First-principles data

Ga₇Al₈Sb₁₇ (gallium aluminum antimonide) (space group P1), spin polarisation off by HSEsol → theoretical energy band gap 0.5 eV
Hg₂Cd₂ZnTe₅ (mercury cadmium zinc telluride) (space group I4̄m2) by HSE06+D3 → theoretical energy band gap 1.0 eV
Rb₄YBi(IO₃)₁₀ (space group C2) by r²SCANh → theoretical energy band gap 4.4 eV
Cd₃Se₂S (space group Cc) by an optimally tuned hybrid with spin-orbit coupling → theoretical energy band gap 2.1 eV
La₃Zn₃Ge₂SbO₁₄ (space group P321) by DD-RSH-CAM with spin-orbit coupling → theoretical energy band gap 6.4 eV
Cs₁₆Ag₈LuSc₇Br₄₈ (space group Fm3̄m) by HSEsol → theoretical energy band gap 4.1 eV
Y₈TcSi₇O₂₈ (space group P1) by DFT-r2SCAN → theoretical energy band gap 1.1 eV
CaBi2Se4 (space group R-3m) by DFT-HSE06 → theoretical energy band gap 1.7 eV
BaGeSi₃O₉ (space group P6̄c2) by DFT-HSE06 → theoretical energy band gap 6.0 eV
CuGa₂AsTe₂ (space group I4̄m2) by DFT-HSE06 → theoretical energy band gap 0.9 eV
Ca3V2O8 (space group R-3m) by DFT-r2SCAN → theoretical energy band gap 3.9 eV; vs expt.: Ca3V2O8 (R3c): optical gap 3.5 eV (fundamental absorption boundary, optical absorption)
Ba₂Ge₅Si₃O₁₈ (space group P6̄) by DD-r²SCANH with spin-orbit coupling → theoretical energy band gap 7.3 eV
Ba₂CdAs₂ (barium cadmium arsenide) (space group Ibam) by DFT-r2SCAN → theoretical energy band gap 1.0 eV
Zr3GeC2 (space group P63/mmc) by DFT-HSE06 → theoretical energy band gap 0.0 eV
Sr17CaCu18P18 (space group P-3m1) by DFT-HSE06 → theoretical energy band gap 0.6 eV
Mg2HgSe3 (space group Cmc21) by r²SCAN+rVV10 → theoretical energy band gap 1.9 eV